Formula; Space group; Case; Functional; Result
MnCuB₈; C2/m, no. 12; P = 6 GPa; PBEsol; "average DOS within approximately ±0.2 eV of the Fermi level 0.292 states/eV per atom; spin polarization ratio near the Fermi energy 3.20 %; maximum local spin moment 0.511 Bohr magnetons"
Cu2PbO2; C2/c; -2.25% biaxial strain in the (010) plane, other dimensions held; SevenNet-0 (machine-learned potential); "strain-induced change in total energy 6.414 meV atom⁻¹; average in-plane stress (tensile positive) -3.117 GPa"